First-principles data

Within r2SCAN, Pt3Te2Se (R32) is found to have a density of states within about 0.4 eV of the Fermi level of 0.542 states/eV per atom.

Ga2NiHf6 (P-62m) was studied in r2SCAN, where its density of states within about 0.4 eV of the Fermi level equals 0.896 states/eV per atom.

Ca substituting for Mo in MoAs2 (C2/m) (16.7% Ca) was studied in r2SCAN, where its density of states within about 0.4 eV of the Fermi level equals 0.331 states/eV per atom.

Within optPBE-vdW, Pd-site In in PdTa (P4/nmm) (sublattice concentration 1/16) is found to have a density of states within about 0.4 eV of the Fermi level of 0.754 states/eV per atom.